First-principles data

Formula	Space group	System	Functional	Remark	²⁷Al nuclear quadrupole coupling constant (NQCC) [MHz]	Atomic spin population (Voronoi partitioning) [electrons]
wurtzite AlN	P63mc	Be on Al's site next to C on N's site, charge +1, spin 1/2, about Cs symmetry, nucleus: Al with 4 N at 1.87 to 2.02 Å, 3.0 Å from the atom with the most spin, mean of 2 alike	DD-PBE0 on HSE06 geometries	this charge is never the stable one	9.51	0.017